* Hf₂Cu₇ (space group C2/m): r2SCAN meta-GGA volume 13.5 Å³ per atom
* Y4ScIn (space group P21/m): r2SCAN meta-GGA plasma frequency 1.63 eV, rms Fermi velocity 1.92 ×10⁵ m/s, resistivity times mean free path 38.4 ×10⁻¹⁶ Ω m², lowest plasma frequency 1.48 eV, highest plasma frequency 1.80 eV, resistivity times mean free path along best axis 34.1 ×10⁻¹⁶ Ω m²
* Y₁₂Ru₃In₂ (space group I4/mmm), Ru-99 Mossbauer data: r2SCAN meta-GGA mean isomer shift against Ru metal 0.13 mm/s
* YScRuRh (space group P4mm): r2SCAN meta-GGA nearest neighbours (Sc–Ru) 2.78 Å, nearest neighbours (Sc–Rh) 2.82 Å, nearest neighbours (Y–Ru) 2.91 Å
* Sc₃Te₂Se (space group C2/m): r2SCAN meta-GGA interband ε2 (3 eV) 5.6, interband ε2 (5 eV) 7.8
* RbSbBr₆ (space group C2/c): r2SCAN+rVV10 electrons per atom (filled shells, Rb 4p) 6.0, band centre from the valence band top (filled shells, Rb 4p) -9.30 eV, electrons per atom (filled shells, Sb 5s) 1.4, band centre from the valence band top (filled shells, Sb 5s) -9.79 eV, electrons per atom (filled shells, Sb 5p) 2.4, electrons per atom (filled shells, Br 4p) 5.3
* Cu₅Au₇Sn (space group Imm2): r2SCAN meta-GGA volume 16.1 Å³ per atom
* Hf₃Co₂Zn (space group P4/mmm): r2SCAN meta-GGA quadrupole coupling size (Zn) 2.52 MHz, highest NQR line (Zn) 0.755 MHz
* SiP (space group C2/m): r2SCAN+rVV10 nearest neighbours (Si–P) 2.26 Å
* CsZnCrCl₆ (space group P312): r2SCAN+U+rVV10 field gradient Vzz (Cs) -9.43 ×10²¹ V/m², field gradient's asymmetry (Cs) 0.00, quadrupole coupling size (Cs) 0.782 MHz, highest NQR line (Cs) 0.168 MHz, field gradient Vzz (Zn) 0.42 ×10²¹ V/m², field gradient's asymmetry (Zn) 0.02
* PtAlIrO6 (space group P-31c): r2SCAN meta-GGA states at Fermi level with spin-orbit coupling 0.26 per eV per atom, cohesive energy with spin-orbit coupling 4.98 eV/atom
* ZnPt₂AuO₆ (space group Cmmm): r2SCAN meta-GGA states at the Fermi level per eV per atom of its element (Zn 3d) 0.004, states at the Fermi level per eV per atom of its element (Pt 5d) 0.54, states at the Fermi level per eV per atom of its element (Au 5d) 0.25, states at the Fermi level per eV per atom of its element (O 2p) 0.14